Calculated properties

Compound  Case  Functional  Remark  −k_B d ln k_des/d(1/T) of the gaseous product at 250 °C [eV]  Decadic logarithm of the rate constant for release of the gaseous product from the surface in s⁻¹ at 250 °C
methylated a-SiO2 representing SiOCH, with surface densities of 2.8 nm⁻² for Si-CH3 and 1.4 nm⁻² for OH  reaction [C4H9O3P]H* + Hf(NMe2)4 → [C4H9O3P]Hf(NMe2)3* + HNMe2 (Hf(NMe2)4 = tetrakis(dimethylamido)hafnium) at a full inhibitor layer of butylphosphonic acid (bound by BuPO3H2 + OH* → PC4H10O3* + H2O; 0.7 per nm²), 1.45 nm² periodic slab, gas held at 10 Pa  transition-state theory on rev-vdW-DF2//r2SCAN+rVV10  not checked against measurements; one patch of a glass that a learned potential made; the slab may have a lower form; with estimated vibrations  0.63  11.6